Simulation summary

Task: estimate the r2SCAN molecular dynamics result for a PKA on the Al sublattice of Al2 O3 (structure: corundum, PKA coordination: 6 O, cell: 190 atoms, temperature: 0 K, recoil angle to [10-10]: ~3°, angle from head-on to a bonded neighbor: 37°, impact parameter: 0.6 Å (Al atom 2.7 Å ahead)) (remark: this method missed its lab check in oxides).
Answer: displacement threshold energy E_d for creating a stable defect of any kind 84.8 eV and E_d (Frenkel defect, not necessarily of the primary knock-on atom) 84.8 eV

Task: estimate the r2SCAN molecular dynamics result for a recoiling Si atom in Si [Fd-3m] (bonded to 4 Si, 144-atom cell at 0 K, kicked along [-0.6 1 -0.49], 18° from pointing at a bonded neighbour, on a line that passes 0.7 Å from the Si atom 2.2 Å ahead) (remark: not checked against measurements; may be too low, as the damage wasn't relaxed).
Answer: displacement threshold energy E_d for creating a stable defect of any kind 13.7 eV and E_d (Frenkel defect, not necessarily of the primary knock-on atom) 13.7 eV

Q: What does r2SCAN molecular dynamics give for a PKA on the N sublattice of N4 Si3 (β-phase Si3N4, primary knock-on atom off the C_3 axes, 3-fold coordinated by Si, 182-atom simulation cell at 0 K, launched in the [-0.17 0.03 0.14 1] direction, 56° from head-on with a bonded neighbour, aimed to miss the Si atom 1.0 Å ahead by 1.4 Å) (remark: not checked against measurements)?
A: The displacement threshold energy E_d for creating a stable defect of any kind is 19.7 eV and the E_d (Frenkel defect, not necessarily of the primary knock-on atom) is 19.7 eV.